Au3Lu in Pmmn by r2SCAN+rVV10, from the optical spectrum → intraband plasma frequency 5.45 eV
HgMg3 in I4/mmm by r2SCAN, from the optical spectrum → intraband plasma frequency 8.02 eV
Hg2SrNa in Amm2 by r2SCAN, from the optical spectrum → intraband plasma frequency 4.24 eV
Ru3ZrC in Pm-3m by r2SCAN, from the optical spectrum → intraband plasma frequency 4.19 eV
Pt2ZnIn2Sn in P-4m2, wavelength: 633, thickness: 10 by r2SCAN, from the optical spectrum → intraband plasma frequency 7.08 eV
InAgMg2 in Fm-3m by r2SCAN, from the optical spectrum → intraband plasma frequency 7.48 eV
CdHg2 in P6/mmm, wavelength: 633, thickness: 10 by r2SCAN, from the optical spectrum → intraband plasma frequency 6.61 eV
Bi4PbHg3Na2 in P4/mmm by r2SCAN+rVV10, from the optical spectrum → intraband plasma frequency 5.89 eV
TiSc2N3 in P-3m1 by r2SCAN, from the optical spectrum → intraband plasma frequency 4.39 eV
In4SiP in P-3m1, wavelength: 532, thickness: 10 by PBEsol, from the optical spectrum → intraband plasma frequency 6.25 eV
GaZnLi2 in F-43m by r2SCAN, from the optical spectrum → intraband plasma frequency 7.39 eV
CrB-type HfAl in Cmcm, wavelength: 633, thickness: 10 by r2SCAN+rVV10, from the optical spectrum → intraband plasma frequency 4.83 eV